* trigonal CuAg (No. 164): r2SCAN meta-GGA E$_{form}$ 0.1 eV per atom
* cubic Na$_2$ZrBr$_6$ (No. 225): rev-vdW-DF2 (remark: doubtful) CBM effective mass 1.30 m0